Simulation summary

r2SCAN+rVV10 predicts that monoclinic La2Cl5 (P21/m) has a rms displacement along one axis at 0 K (La) of 0.038 Å and a rms displacement along one axis at 0 K (Cl) of 0.058 Å. r2SCAN+U gives orthorhombic MgNiSiO4 (Pnma) a rms displacement along one axis at 0 K (Mg) of 0.049 Å, a rms displacement along one axis at 0 K (Ni) of 0.039 Å, a rms displacement along one axis at 0 K (Si) of 0.040 Å and a rms displacement along one axis at 0 K (O) of 0.052 Å. r2SCAN+rVV10 predicts that orthorhombic FeTe (Cmme) has a rms displacement along one axis at 0 K (Fe) of 0.047 Å and a rms displacement along one axis at 0 K (Te) of 0.040 Å. DFT (r2SCAN) predicts that monoclinic BaCrSe2F (P21/m) has a rms displacement along one axis at 0 K (Ba) of 0.042 Å, a rms displacement along one axis at 0 K (Cr) of 0.043 Å, a rms displacement along one axis at 0 K (Se) of 0.043 Å and a rms displacement along one axis at 0 K (F) of 0.067 Å. r2SCAN+rVV10 predicts that Mg3HgSe4 (P-43m) has a rms displacement along one axis at 0 K (Mg) of 0.062 Å, a rms displacement along one axis at 0 K (Hg) of 0.046 Å and a rms displacement along one axis at 0 K (Se) of 0.047 Å. DFT (r2SCAN) predicts that monoclinic Ir2Al9 (P21/c) has a rms displacement along one axis at 0 K (Ir) of 0.027 Å and a rms displacement along one axis at 0 K (Al) of 0.055 Å. DFT (r2SCAN) predicts that monoclinic La2MgSnO6 (P21/c) has a rms displacement along one axis at 0 K (La) of 0.033 Å, a rms displacement along one axis at 0 K (Mg) of 0.048 Å, a rms displacement along one axis at 0 K (Sn) of 0.029 Å and a rms displacement along one axis at 0 K (O) of 0.057 Å. r2SCAN+rVV10 gives 3R-WSe2 (R3m) a rms displacement along one axis at 0 K (W) of 0.028 Å and a rms displacement along one axis at 0 K (Se) of 0.036 Å. DFT (r2SCAN) predicts that orthorhombic LaGaOS2 (Pbcm) has a rms displacement along one axis at 0 K (La) of 0.037 Å, a rms displacement along one axis at 0 K (Ga) of 0.039 Å, a rms displacement along one axis at 0 K (O) of 0.055 Å and a rms displacement along one axis at 0 K (S) of 0.052 Å. DFT (r2SCAN) gives tetragonal SrZnAsF (P4/nmm) a rms displacement along one axis at 0 K (Sr) of 0.042 Å, a rms displacement along one axis at 0 K (Zn) of 0.048 Å, a rms displacement along one axis at 0 K (As) of 0.042 Å and a rms displacement along one axis at 0 K (F) of 0.062 Å. DFT (r2SCAN) gives hexagonal RbMg(CO3)F (P-62m) a rms displacement along one axis at 0 K (Rb) of 0.050 Å, a rms displacement along one axis at 0 K (Mg) of 0.051 Å, a rms displacement along one axis at 0 K (C) of 0.053 Å, a rms displacement along one axis at 0 K (O) of 0.073 Å and a rms displacement along one axis at 0 K (F) of 0.069 Å. DFT (r2SCAN) gives hexagonal La3WO6(BO3) (P63) a rms displacement along one axis at 0 K (La) of 0.034 Å, a rms displacement along one axis at 0 K (W) of 0.028 Å, a rms displacement along one axis at 0 K (B) of 0.053 Å and a rms displacement along one axis at 0 K (O) of 0.060 Å. DFT (r2SCAN) predicts that tetragonal FeCuSb (P4/nmm) has a rms displacement along one axis at 0 K (Fe) of 0.044 Å, a rms displacement along one axis at 0 K (Cu) of 0.047 Å and a rms displacement along one axis at 0 K (Sb) of 0.036 Å. r2SCAN+rVV10 predicts that B1 RbI has a rms displacement along one axis at 0 K (Rb) of 0.059 Å and a rms displacement along one axis at 0 K (I) of 0.054 Å. DFT (r2SCAN) gives ThCr2Si2-type BaZn2P2 a rms displacement along one axis at 0 K (Ba) of 0.045 Å, a rms displacement along one axis at 0 K (Zn) of 0.048 Å and a rms displacement along one axis at 0 K (P) of 0.052 Å. DFT (r2SCAN) gives tetragonal Li2EuGeS4 (I-42m) a rms displacement along one axis at 0 K (Li) of 0.095 Å, a rms displacement along one axis at 0 K (Eu) of 0.040 Å, a rms displacement along one axis at 0 K (Ge) of 0.040 Å and a rms displacement along one axis at 0 K (S) of 0.054 Å. r2SCAN+rVV10 predicts that monoclinic Ag2In2TeS3 (C2) has a rms displacement along one axis at 0 K (Ag) of 0.057 Å, a rms displacement along one axis at 0 K (In) of 0.044 Å, a rms displacement along one axis at 0 K (Te) of 0.043 Å and a rms displacement along one axis at 0 K (S) of 0.055 Å. DFT (r2SCAN) gives Lu(SeO3)Cl (Pnma) a rms displacement along one axis at 0 K (Lu) of 0.032 Å, a rms displacement along one axis at 0 K (Se) of 0.040 Å, a rms displacement along one axis at 0 K (Cl) of 0.064 Å and a rms displacement along one axis at 0 K (O) of 0.064 Å. DFT (r2SCAN) gives rhombohedral CaZrO3 (R3c) a rms displacement along one axis at 0 K (Ca) of 0.047 Å, a rms displacement along one axis at 0 K (Zr) of 0.032 Å and a rms displacement along one axis at 0 K (O) of 0.057 Å. r2SCAN+rVV10 gives MgAl2Te2Se2 (P1) a rms displacement along one axis at 0 K (Mg) of 0.062 Å, a rms displacement along one axis at 0 K (Al) of 0.054 Å, a rms displacement along one axis at 0 K (Te) of 0.042 Å and a rms displacement along one axis at 0 K (Se) of 0.046 Å. r2SCAN+U gives trigonal NiPdV2O8 (P-3m1) a rms displacement along one axis at 0 K (Ni) of 0.041 Å, a rms displacement along one axis at 0 K (Pd) of 0.030 Å, a rms displacement along one axis at 0 K (V) of 0.037 Å and a rms displacement along one axis at 0 K (O) of 0.059 Å. r2SCAN+U predicts that LiLa2FeO6 (R-3) has a rms displacement along one axis at 0 K (Li) of 0.080 Å, a rms displacement along one axis at 0 K (La) of 0.034 Å, a rms displacement along one axis at 0 K (Fe) of 0.034 Å and a rms displacement along one axis at 0 K (O) of 0.060 Å. DFT (r2SCAN) predicts that rhombohedral K3Tl3SnO8 (R-3m) has a rms displacement along one axis at 0 K (K) of 0.059 Å, a rms displacement along one axis at 0 K (Tl) of 0.032 Å, a rms displacement along one axis at 0 K (Sn) of 0.032 Å and a rms displacement along one axis at 0 K (O) of 0.058 Å. DFT (r2SCAN) predicts that βII-Li2ZnSiO4 has a rms displacement along one axis at 0 K (Li) of 0.078 Å, a rms displacement along one axis at 0 K (Zn) of 0.042 Å, a rms displacement along one axis at 0 K (Si) of 0.041 Å and a rms displacement along one axis at 0 K (O) of 0.054 Å. DFT (r2SCAN) predicts that Rh2O3(II)-type Ga2O3 has a rms displacement along one axis at 0 K (Ga) of 0.035 Å and a rms displacement along one axis at 0 K (O) of 0.050 Å. DFT (r2SCAN) predicts that Ba2CaF8 (Cm) has a rms displacement along one axis at 0 K (Ba) of 0.039 Å, a rms displacement along one axis at 0 K (Ca) of 0.052 Å and a rms displacement along one axis at 0 K (F) of 0.071 Å. DFT (r2SCAN) gives Rb2SnO2 (P212121) a rms displacement along one axis at 0 K (Rb) of 0.055 Å, a rms displacement along one axis at 0 K (Sn) of 0.041 Å and a rms displacement along one axis at 0 K (O) of 0.068 Å. r2SCAN+rVV10 gives rhombohedral Bi3SbTe6 (R-3m) a rms displacement along one axis at 0 K (Bi) of 0.039 Å, a rms displacement along one axis at 0 K (Sb) of 0.045 Å and a rms displacement along one axis at 0 K (Te) of 0.042 Å. DFT (r2SCAN) gives BeZnSn2As4 (I-4) a rms displacement along one axis at 0 K (Be) of 0.070 Å, a rms displacement along one axis at 0 K (Zn) of 0.047 Å, a rms displacement along one axis at 0 K (Sn) of 0.038 Å and a rms displacement along one axis at 0 K (As) of 0.041 Å. DFT (r2SCAN) gives MoP (P-6m2) a rms displacement along one axis at 0 K (Mo) of 0.030 Å and a rms displacement along one axis at 0 K (P) of 0.041 Å. DFT (r2SCAN) predicts that orthorhombic BaSbF5 (Pbcm) has a rms displacement along one axis at 0 K (Ba) of 0.038 Å, a rms displacement along one axis at 0 K (Sb) of 0.040 Å and a rms displacement along one axis at 0 K (F) of 0.073 Å. r2SCAN+U predicts that rhombohedral FeInF6 (R-3) has a rms displacement along one axis at 0 K (Fe) of 0.041 Å, a rms displacement along one axis at 0 K (In) of 0.036 Å and a rms displacement along one axis at 0 K (F) of 0.066 Å.